Relaxed structures from a DFT study of an In dangling bond (backed by two P and one O) near the interface of Al2O3 on In-terminated InP(001)

They can include metastable forms and reference structures, such as a clean host or a free molecule. Learned potentials proposed many of the starting structures, and made any amorphous part.

A reaction's end (Al58ClH2In56O98P48, net moment 1 μB), relaxed in r2SCAN:
263
Lattice="11.8136 0 0 0 11.8136 0 0.3338 0.4991 31.6408" pbc="T T T"
In 6.446 5.712 0.002
In 0.497 0.132 0.076
In 8.977 3.053 0.149
O 7.889 10.862 0.117
In 2.752 3.308 0.222
In 11.508 6.287 0.168
In 6.056 0.044 0.432
In 8.914 9.228 0.901
In 2.924 9.079 0.999
P 4.51 4.754 1.528
P 7.403 1.781 1.693
P 10.281 4.641 1.687
P 7.302 7.485 1.748
P 1.538 1.713 1.813
P 1.352 7.397 1.836
P 10.638 10.779 1.845
P 4.541 10.632 2.027
In 5.883 3.277 3.124
In 8.958 0.305 3.184
In 11.812 3.19 3.176
In 3.06 6.062 3.205
In 8.836 6.09 3.232
In 0.038 9.105 3.291
In 2.966 0.325 3.373
In 5.967 8.982 3.355
P 4.538 1.773 4.715
P 10.361 1.764 4.731
P 1.545 4.607 4.663
P 7.373 4.634 4.712
P 10.355 7.575 4.681
P 7.502 10.561 4.655
P 4.416 7.57 4.764
P 1.546 10.546 4.766
In 5.999 0.217 6.136
In 0.07 6.117 6.125
In 11.838 0.233 6.168
In 3.003 3.172 6.193
In 8.871 3.195 6.202
In 5.94 6.111 6.209
In 2.994 9.085 6.248
In 8.925 9.077 6.171
P 1.528 1.683 7.646
P 10.396 4.668 7.623
P 7.436 7.611 7.64
P 4.51 10.579 7.639
P 7.431 1.683 7.665
P 4.471 4.633 7.676
P 1.501 7.584 7.66
P 10.389 10.548 7.65
In 3.014 0.216 9.125
In 8.916 0.205 9.127
In 5.951 3.155 9.144
In 11.853 3.171 9.095
In 2.985 6.107 9.12
In 8.936 6.145 9.106
In 5.96 9.085 9.112
In 11.843 9.063 9.136
P 4.476 1.684 10.622
P 10.402 1.689 10.581
P 1.497 4.645 10.587
P 7.472 4.65 10.567
P 4.491 7.573 10.559
P 10.389 7.585 10.639
P 1.517 10.547 10.585
P 7.437 10.541 10.592
In 5.999 6.126 12.033
In 2.984 9.022 12.004
In 5.997 0.222 12.078
In 11.866 0.217 12.076
In 2.957 3.166 12.052
In 8.939 3.177 12.051
In 11.863 6.088 12.117
In 8.884 9.062 12.082
P 4.482 10.478 13.433
P 7.481 1.725 13.534
P 4.509 4.628 13.464
P 10.313 10.596 13.529
P 1.494 1.723 13.568
P 10.425 4.572 13.618
P 1.552 7.578 13.569
P 7.433 7.572 13.589
In 11.822 9.11 14.907
In 3.03 11.97 14.861
In 5.895 3.119 14.972
In 8.825 5.954 15.017
In 3.141 6.126 14.967
In 5.947 9.125 15.007
In 8.966 0.335 15.104
In 11.729 2.99 15.194
P 1.412 10.657 16.339
P 4.719 1.322 16.374
P 1.798 4.427 16.357
P 10.274 7.652 16.365
P 7.262 10.782 16.437
P 7.36 4.505 16.558
P 4.588 7.554 16.564
P 10.535 1.438 16.823
H 11.026 6.969 17.34
In 2.875 9.073 17.575
In 8.786 9.232 17.607
In 3.131 2.651 17.651
In 8.795 2.861 17.973
In 6.454 6.406 17.972
In 1.608 5.678 18.425
O 1.37 7.732 18.375
In 6.071 0.302 18.472
In 0.892 11.761 18.62
O 7.322 8.126 18.653
O 1.562 1.925 18.873
O 7.766 1.427 19.176
O 4.387 3.329 19.168
Cl 9.518 4.848 19.247
O 2.584 10.373 19.224
O 8.518 10.301 19.447
O 3.318 5.985 19.705
O 4.311 0.713 19.766
O 5.537 10.206 19.834
Al 0.817 8.355 19.894
O 11.107 9.217 19.947
O 0.793 4.579 19.997
Al 4.601 4.811 20.013
O 6.012 5.867 19.978
Al 7.061 9.306 19.962
Al 1.117 2.855 20.298
Al 3.913 10.876 20.31
Al 10.008 10.703 20.395
O 11.589 11.638 20.359
Al 4.358 2.232 20.781
O 11.806 7.078 20.882
Al 7.923 1.436 20.982
O 11.372 2.461 21.004
O 2.246 8.36 21.004
O 6.214 2.196 21.157
Al 3.066 6.847 21.223
O 2.584 2.902 21.29
O 9.49 0.493 21.367
Al 0.417 5.505 21.443
O 7.097 8.261 21.435
O 4.713 4.041 21.603
Al 6.178 6.719 21.559
Al 10.784 8.413 21.643
O 8.483 3.068 21.741
O 9.459 9.677 21.76
Al 11.319 0.82 21.905
O 3.13 10.664 21.977
Al 10.216 3.277 22.116
O 7.251 11.949 22.147
Al 6.684 3.678 22.161
O 2.1 5.66 22.164
O 4.521 6.919 22.155
O 4.238 1.158 22.37
O 10.867 4.916 22.407
O 1.203 0.917 22.6
Al 3.032 4.07 22.623
O 6.877 5.449 22.582
Al 2.09 9.291 22.563
O 9.725 7.421 22.683
O 0.269 9.157 22.654
Al 5.909 1.065 22.838
Al 8.333 8.627 22.768
Al 8.883 11.508 23.044
Al 2.814 12.128 23.03
O 10.765 11.521 23.334
O 10.928 2.304 23.433
O 6.423 2.686 23.607
Al 10.161 6.033 23.664
O 2.794 8.096 23.729
O 1.55 3.747 23.776
O 4.097 4.74 23.905
Al 1.005 2.056 23.994
Al 3.742 6.556 24.02
O 8.426 10.018 23.958
Al 11.736 10.274 24.025
O 7.515 7.724 24.088
O 8.733 1.143 24.16
O 1.753 10.354 24.232
Al 7.138 6.032 24.29
O 8.856 5.209 24.47
O 6.077 0.434 24.605
O 2.745 1.243 24.571
O 11.646 6.38 24.59
Al 7.242 1.749 24.837
Al 1.106 5.12 24.887
O 5.246 6.854 24.879
Al 10.223 1.624 25.084
Al 2.343 8.965 25.22
O 12.013 1.444 25.432
Al 4.987 4.509 25.406
O 6.715 4.762 25.447
O 2.541 5.976 25.393
Al 8.096 8.962 25.365
O 10.94 9.568 25.423
O 6.296 9.572 25.634
O 9.385 7.602 25.788
Al 8.453 4.131 25.914
Al 11.301 7.778 25.89
O 10.146 3.319 25.97
Al 3.643 1.377 26.093
Al 5.353 8.165 26.083
Al 6.026 11.247 26.076
O 4.573 2.933 26.151
O 7.749 2.51 26.282
O 3.669 8.75 26.335
O 1.191 8.318 26.365
O 9.674 0.467 26.485
O 0.989 4.282 26.46
O 4.512 11.794 26.769
O 8.541 9.732 26.949
Al 10.214 10.528 26.904
Al 0.704 0.976 27.015
O 4.451 5.303 27.008
Al 11.354 3.586 27.244
Al 2.576 5.079 27.16
O 11.055 6.53 27.201
O 6.543 7.443 27.245
O 12.017 11.171 27.238
O 2.345 1.431 27.333
Al 9.289 6.642 27.262
O 6.887 12.091 27.416
O 8.616 5.042 27.456
Al 8.381 1.285 27.602
Al 2.552 8.088 27.73
Al 4.775 3.628 27.91
O 11.488 1.993 28.052
O 1.89 6.427 28.109
Al 5.529 6.312 28.258
Al 7.633 8.852 28.298
O 3.034 3.786 28.383
O 10.781 9.418 28.426
O 4.131 7.546 28.496
O 4.85 2.059 28.639
O 6.13 4.611 28.638
Al 12.052 6.128 28.564
O 6.064 9.675 28.648
Al 5.35 12.152 28.552
O 8.815 7.467 28.69
O 8.554 2.668 28.78
O 11.635 4.426 28.824
O 1.97 9.52 28.84
Al 0.377 10.364 28.775
Al 7.859 4.244 28.919
Al 3.033 1.909 28.965
O 9.189 12.108 29.03
Al 10.624 1.225 29.429
O 3.656 11.935 29.359
Al 5.133 8.538 29.567
Al 9.999 8.394 29.697
O 11.451 7.109 29.811
O 8.457 9.537 29.801
O 6.076 7.073 29.92
O 11.768 11.712 29.894
Al 2.986 10.487 29.974
Al 8.025 11.208 30.008
O 6.425 12.022 30.023
O 1.706 2.149 30.153
Al 0.54 3.493 30.182
O 8.104 4.836 30.613
O 10.889 2.482 30.734
O 4.126 9.344 30.708
H 4.259 2.982 30.861
O 1.266 4.746 31.187
O 10.377 8.443 31.445
O 2.076 10.816 31.43

A reaction's end (Al58ClH2In56O98P48, net moment 1 μB), relaxed in r2SCAN:
263
Lattice="11.8136 0 0 0 11.8136 0 0.3338 0.4991 31.6408" pbc="T T T"
In 6.46 5.711 0.005
In 0.504 0.133 0.074
In 8.987 3.048 0.145
O 7.892 10.853 0.108
In 2.758 3.306 0.219
In 11.505 6.292 0.163
In 6.062 0.041 0.423
In 8.923 9.23 0.903
In 2.936 9.084 1.009
P 4.518 4.756 1.536
P 7.409 1.779 1.695
P 10.286 4.645 1.691
P 1.543 1.717 1.818
P 1.354 7.403 1.84
P 7.313 7.489 1.759
P 10.644 10.782 1.853
P 4.551 10.641 2.037
In 5.893 3.281 3.133
In 8.965 0.31 3.192
In 11.821 3.199 3.181
In 3.066 6.07 3.21
In 8.846 6.095 3.243
In 0.045 9.11 3.304
In 2.973 0.334 3.381
In 5.977 8.99 3.363
P 4.543 1.783 4.731
P 10.368 1.775 4.74
P 1.549 4.619 4.676
P 7.379 4.644 4.727
P 10.36 7.584 4.701
P 7.506 10.572 4.671
P 4.421 7.582 4.774
P 1.55 10.559 4.781
In 0.076 6.127 6.145
In 6.004 0.228 6.155
In 11.842 0.249 6.185
In 3.007 3.187 6.208
In 8.882 3.207 6.215
In 5.945 6.127 6.223
In 8.928 9.091 6.19
In 3.002 9.099 6.261
P 10.402 4.677 7.649
P 1.529 1.704 7.669
P 7.438 1.699 7.682
P 4.472 4.654 7.694
P 1.507 7.602 7.678
P 7.434 7.629 7.665
P 4.514 10.591 7.664
P 10.388 10.569 7.671
In 3.014 0.232 9.143
In 11.861 3.187 9.134
In 2.992 6.133 9.144
In 8.937 6.16 9.124
In 5.961 9.101 9.15
In 8.921 0.23 9.154
In 5.961 3.178 9.155
In 11.845 9.082 9.151
P 4.482 1.71 10.63
P 10.402 1.71 10.623
P 1.505 4.678 10.62
P 7.468 4.673 10.59
P 4.487 7.592 10.603
P 1.51 10.572 10.603
P 7.441 10.569 10.623
P 10.393 7.602 10.651
In 2.958 9.044 12.034
In 11.861 0.223 12.117
In 5.994 0.257 12.099
In 2.989 3.203 12.069
In 8.944 3.219 12.084
In 6.002 6.141 12.076
In 8.893 9.078 12.102
In 11.861 6.12 12.15
P 4.463 10.516 13.438
P 4.529 4.637 13.521
P 1.502 1.767 13.562
P 7.477 1.765 13.556
P 10.391 4.646 13.65
P 1.511 7.632 13.613
P 7.448 7.593 13.602
P 10.342 10.566 13.571
In 3.028 12.025 14.862
In 3.096 6.145 14.957
In 5.958 9.155 14.976
In 8.924 0.292 15.065
In 5.971 3.183 15.067
In 8.934 6.142 15.145
In 11.729 9.041 15.082
In 11.776 3.102 15.16
P 1.408 10.724 16.339
P 4.707 1.367 16.39
P 1.769 4.509 16.409
P 7.248 10.782 16.438
P 4.567 7.589 16.489
P 7.469 4.57 16.625
P 10.451 1.56 16.706
P 10.451 7.513 16.688
In 2.897 9.125 17.513
In 8.771 9.15 17.518
In 3.099 2.709 17.637
In 6.368 6.412 17.933
In 8.822 2.891 18.244
In 0.406 0.309 18.256
O 1.455 7.832 18.373
In 1.458 5.811 18.463
H 10.005 6.548 18.457
O 7.181 8.172 18.537
In 5.984 12.069 18.472
O 1.48 2.019 18.804
O 7.703 1.274 19.161
O 4.383 3.3 19.159
O 2.47 10.125 19.334
O 8.539 10.22 19.389
Cl 9.361 5.965 19.509
O 3.262 5.948 19.709
O 4.205 0.657 19.753
O 5.5 10.21 19.797
O 5.965 5.861 19.947
Al 1.124 8.723 19.854
Al 7.041 9.293 19.901
O 0.695 4.603 19.978
Al 4.559 4.792 20.004
O 11.26 9.299 19.961
O 11.498 11.756 20.154
Al 1.084 2.894 20.277
Al 10.021 10.659 20.328
Al 3.822 10.808 20.302
Al 4.328 2.2 20.755
O 11.99 7.149 20.835
Al 7.9 1.384 20.957
O 11.349 2.472 21.002
O 6.199 2.164 21.12
O 2.379 8.371 21.114
Al 3.063 6.808 21.236
O 2.56 2.916 21.251
O 9.475 0.463 21.352
Al 0.422 5.563 21.432
O 7.111 8.241 21.375
Al 6.173 6.709 21.533
O 4.71 4.014 21.59
Al 10.905 8.403 21.568
O 8.485 3.069 21.66
O 9.513 9.633 21.695
Al 11.308 0.799 21.819
O 3.133 10.68 22.009
Al 10.208 3.279 22.131
Al 6.656 3.659 22.118
O 7.24 11.926 22.142
O 2.103 5.628 22.185
O 4.528 6.871 22.167
O 4.226 1.192 22.362
O 10.868 4.927 22.373
O 6.89 5.427 22.536
O 1.184 0.915 22.561
Al 3.029 4.046 22.623
O 9.81 7.42 22.643
Al 2.147 9.28 22.64
Al 8.396 8.595 22.697
O 0.326 9.165 22.659
Al 5.9 1.051 22.82
Al 8.899 11.492 23.015
Al 2.805 12.154 23.009
O 10.789 11.506 23.273
O 10.913 2.328 23.454
O 6.448 2.666 23.569
Al 10.184 6.039 23.65
O 1.553 3.72 23.777
O 2.841 8.092 23.8
O 4.108 4.715 23.901
O 8.459 9.988 23.903
Al 0.968 2.043 23.97
Al 3.762 6.535 24.017
O 7.55 7.696 24.023
Al 11.752 10.271 24.013
O 8.744 1.114 24.148
Al 7.161 6.006 24.245
O 1.767 10.343 24.279
O 8.877 5.187 24.439
O 6.072 0.427 24.591
O 2.732 1.24 24.556
O 11.666 6.362 24.59
Al 7.25 1.732 24.811
Al 1.119 5.096 24.883
O 5.269 6.83 24.876
Al 10.217 1.619 25.089
Al 8.113 8.944 25.312
Al 2.361 8.966 25.271
O 12.003 1.409 25.416
Al 4.998 4.51 25.405
O 6.731 4.746 25.417
O 2.557 5.942 25.4
O 10.953 9.559 25.412
O 6.307 9.553 25.598
O 9.395 7.581 25.758
Al 8.459 4.12 25.899
Al 11.318 7.765 25.881
O 10.147 3.306 25.98
Al 3.644 1.371 26.072
O 4.581 2.927 26.146
Al 5.365 8.15 26.071
Al 6.029 11.23 26.058
O 7.756 2.493 26.258
O 1.199 8.303 26.395
O 3.688 8.727 26.384
O 9.674 0.453 26.484
O 0.99 4.265 26.461
O 4.514 11.785 26.749
O 8.543 9.71 26.914
Al 10.218 10.511 26.89
Al 0.709 0.959 27
O 4.464 5.295 27.015
Al 11.358 3.573 27.247
Al 2.581 5.063 27.155
O 11.057 6.521 27.196
Al 9.291 6.634 27.243
O 12.024 11.157 27.24
O 2.348 1.422 27.316
O 6.532 7.438 27.253
O 8.61 5.037 27.441
O 6.89 12.074 27.405
Al 8.379 1.276 27.593
Al 2.56 8.062 27.764
Al 4.783 3.616 27.908
O 11.499 1.978 28.048
O 1.892 6.401 28.118
Al 5.527 6.305 28.273
Al 7.625 8.844 28.27
O 3.04 3.77 28.379
O 10.777 9.412 28.419
Al 5.35 12.133 28.538
O 4.855 2.044 28.635
Al 12.049 6.116 28.559
O 4.123 7.515 28.552
O 6.053 9.671 28.629
O 6.131 4.604 28.65
O 8.815 7.461 28.669
O 8.544 2.663 28.767
O 11.632 4.414 28.826
Al 0.379 10.349 28.774
Al 3.036 1.895 28.948
Al 7.863 4.243 28.912
O 1.968 9.501 28.863
O 9.189 12.107 29.03
O 3.653 11.921 29.343
Al 10.634 1.208 29.424
Al 5.143 8.536 29.576
Al 9.989 8.388 29.683
O 11.446 7.1 29.806
O 8.447 9.529 29.778
O 6.104 7.08 29.928
O 11.772 11.696 29.899
Al 2.991 10.481 29.98
Al 8.024 11.2 29.998
O 6.423 12.009 30.017
O 1.716 2.139 30.151
Al 0.548 3.483 30.178
O 8.116 4.832 30.611
O 10.895 2.469 30.731
O 4.144 9.352 30.72
H 4.277 2.985 30.869
O 1.27 4.735 31.189
O 10.37 8.443 31.433
O 2.092 10.823 31.442

A reaction's end (Al58ClH2In56O98P48, net moment 1 μB), relaxed in r2SCAN:
263
Lattice="11.8136 0 0 0 11.8136 0 0.3338 0.4991 31.6408" pbc="T T T"
In 6.462 5.708 0.007
In 0.507 0.139 0.07
In 8.991 3.043 0.145
O 7.884 10.85 0.106
In 2.76 3.3 0.216
In 11.507 6.289 0.165
In 6.058 0.044 0.417
In 8.918 9.228 0.895
In 2.936 9.089 1.005
P 4.512 4.757 1.538
P 7.405 1.779 1.695
P 10.282 4.645 1.694
P 1.538 1.719 1.822
P 1.352 7.41 1.84
P 7.308 7.49 1.763
P 10.638 10.782 1.849
P 4.548 10.647 2.039
In 5.886 3.279 3.132
In 8.957 0.307 3.192
In 11.814 3.2 3.185
In 3.058 6.071 3.211
In 8.84 6.095 3.245
In 0.037 9.113 3.302
In 2.966 0.334 3.383
In 5.97 8.993 3.364
P 4.531 1.787 4.737
P 10.355 1.778 4.743
P 1.535 4.626 4.683
P 7.367 4.645 4.73
P 10.352 7.586 4.704
P 7.495 10.575 4.679
P 4.41 7.586 4.776
P 1.539 10.562 4.785
In 5.989 0.232 6.16
In 11.829 0.253 6.185
In 2.994 3.192 6.212
In 8.865 3.208 6.218
In 5.93 6.128 6.223
In 11.874 6.131 6.156
In 8.918 9.09 6.193
In 2.989 9.101 6.264
P 1.511 1.71 7.673
P 7.42 1.704 7.693
P 4.454 4.662 7.701
P 10.374 4.685 7.66
P 1.495 7.608 7.688
P 7.418 7.63 7.668
P 4.496 10.595 7.672
P 10.376 10.573 7.675
In 2.993 0.237 9.147
In 11.838 3.193 9.133
In 8.904 6.16 9.142
In 8.902 0.226 9.157
In 5.939 3.186 9.163
In 2.977 6.138 9.159
In 5.945 9.101 9.151
In 11.836 9.094 9.157
P 4.456 1.717 10.636
P 10.381 1.71 10.623
P 1.474 4.684 10.623
P 7.425 4.683 10.62
P 4.476 7.602 10.619
P 10.372 7.615 10.648
P 1.497 10.582 10.623
P 7.419 10.567 10.632
In 11.843 0.24 12.128
In 5.964 0.256 12.098
In 2.948 3.201 12.07
In 8.913 3.208 12.079
In 5.954 6.146 12.124
In 11.835 6.141 12.148
In 2.961 9.062 12.052
In 8.876 9.077 12.107
P 4.451 10.539 13.478
P 1.48 1.771 13.587
P 7.441 1.762 13.56
P 10.377 4.632 13.625
P 4.424 4.663 13.551
P 1.504 7.642 13.605
P 7.45 7.592 13.629
P 10.313 10.583 13.578
In 3.01 0.235 14.913
In 5.861 3.155 15.011
In 11.747 9.075 15.049
In 5.966 9.173 14.991
In 8.894 0.292 15.071
In 2.957 6.11 15.055
In 8.903 6.068 15.131
In 11.84 3.203 15.175
P 4.577 7.568 16.434
P 1.391 10.724 16.371
P 4.61 1.466 16.451
P 7.294 10.745 16.493
P 7.316 4.584 16.567
P 1.525 4.704 16.617
P 10.488 7.458 16.622
P 10.429 1.625 16.666
In 2.893 9.044 17.454
In 8.809 9.076 17.611
In 3.029 2.948 17.664
In 8.676 2.906 17.961
In 6.274 6.431 17.995
In 0.362 0.393 18.226
O 1.414 7.873 18.374
In 6.001 0.316 18.47
In 0.296 6.109 18.488
O 7.17 8.16 18.588
O 1.503 2.024 18.797
H 9.865 7.78 18.852
O 7.756 1.411 19.133
O 4.43 3.294 19.162
Cl 9.632 4.854 19.187
O 2.611 10.101 19.302
O 8.567 10.26 19.401
O 4.251 0.663 19.746
O 3.442 6.005 19.666
Al 1.263 8.915 19.77
O 5.576 10.256 19.829
Al 7.082 9.31 19.943
O 0.804 4.613 19.958
Al 4.61 4.794 20.009
O 6.104 5.772 19.988
O 11.387 9.344 20.017
O 11.515 11.784 20.128
Al 1.118 2.914 20.26
Al 10.066 10.662 20.35
Al 3.903 10.823 20.314
O 11.752 6.962 20.676
Al 4.347 2.201 20.752
Al 7.938 1.408 20.958
O 11.382 2.475 20.987
O 6.222 2.145 21.117
Al 3.101 6.792 21.144
O 2.263 8.3 21.111
O 9.499 0.454 21.344
O 2.588 2.898 21.255
Al 0.464 5.501 21.431
O 7.131 8.23 21.391
Al 6.197 6.694 21.547
Al 10.924 8.336 21.522
O 4.741 3.991 21.597
O 9.538 9.563 21.647
O 8.504 3.051 21.682
Al 11.335 0.815 21.823
O 3.128 10.631 21.982
Al 10.233 3.271 22.114
Al 6.664 3.655 22.119
O 7.273 11.924 22.129
O 2.133 5.645 22.163
O 4.541 6.9 22.155
O 4.249 1.131 22.343
O 10.922 4.886 22.416
O 1.21 0.896 22.553
Al 3.053 4.052 22.607
O 6.899 5.416 22.565
O 9.818 7.378 22.64
Al 2.13 9.232 22.631
Al 8.429 8.566 22.696
O 0.313 9.047 22.691
Al 5.923 1.037 22.809
Al 8.915 11.497 23.016
Al 2.819 12.111 23.003
O 10.809 11.462 23.231
O 10.935 2.281 23.423
O 6.461 2.651 23.564
Al 10.213 6.013 23.652
O 1.574 3.716 23.766
O 2.861 8.092 23.8
O 4.125 4.723 23.883
O 8.494 9.974 23.883
Al 1.004 2.029 23.959
Al 3.783 6.541 23.972
O 7.562 7.691 24.032
Al 11.743 10.219 23.99
O 8.768 1.104 24.152
O 1.761 10.328 24.246
Al 7.195 5.997 24.255
O 2.755 1.225 24.543
O 8.899 5.18 24.451
O 6.102 0.412 24.582
O 11.685 6.356 24.6
Al 7.269 1.727 24.805
Al 1.141 5.089 24.878
O 5.27 6.81 24.884
Al 10.24 1.62 25.087
Al 8.131 8.942 25.306
Al 2.374 8.966 25.263
O 12.025 1.413 25.409
Al 5.002 4.561 25.404
O 6.746 4.747 25.431
O 2.58 5.932 25.396
O 10.961 9.554 25.418
O 6.321 9.55 25.593
O 9.407 7.58 25.764
Al 8.472 4.115 25.904
Al 11.332 7.757 25.881
O 10.165 3.302 25.972
Al 3.661 1.39 26.061
O 4.579 2.959 26.136
Al 5.376 8.146 26.063
Al 6.043 11.229 26.055
O 7.773 2.486 26.254
O 1.214 8.306 26.391
O 3.702 8.737 26.38
O 9.695 0.454 26.485
O 1.005 4.264 26.459
O 4.531 11.802 26.74
O 8.555 9.714 26.909
Al 10.233 10.51 26.888
Al 0.724 0.962 26.994
O 4.474 5.314 27.03
Al 11.373 3.576 27.243
Al 2.593 5.071 27.15
O 11.07 6.523 27.201
Al 9.305 6.632 27.245
O 12.04 11.16 27.239
O 2.362 1.432 27.307
O 6.54 7.444 27.257
O 8.631 5.032 27.446
O 6.904 12.072 27.404
Al 8.392 1.274 27.59
Al 2.574 8.07 27.76
Al 4.794 3.629 27.9
O 11.513 1.98 28.046
O 1.905 6.408 28.117
Al 5.535 6.314 28.279
Al 7.638 8.846 28.265
O 3.05 3.779 28.381
O 10.79 9.416 28.422
Al 5.36 12.146 28.528
O 4.867 2.055 28.624
Al 12.064 6.119 28.562
O 4.133 7.531 28.557
O 6.071 9.679 28.635
O 6.144 4.611 28.653
O 8.825 7.462 28.669
O 8.556 2.663 28.766
O 11.644 4.417 28.824
Al 0.391 10.354 28.774
Al 3.046 1.907 28.94
Al 7.873 4.243 28.913
O 1.981 9.509 28.863
O 9.197 12.107 29.03
O 3.663 11.932 29.335
Al 10.641 1.211 29.418
Al 5.155 8.547 29.579
Al 9.999 8.39 29.683
O 11.459 7.104 29.809
O 8.46 9.531 29.777
O 6.11 7.087 29.935
O 11.78 11.701 29.898
Al 3.003 10.492 29.977
Al 8.025 11.201 29.992
O 6.428 12.021 30.012
O 1.729 2.147 30.151
Al 0.555 3.486 30.175
O 8.121 4.83 30.615
O 10.903 2.47 30.73
O 4.157 9.368 30.723
H 4.291 2.973 30.885
O 1.272 4.736 31.193
O 10.369 8.436 31.436
O 2.101 10.834 31.438
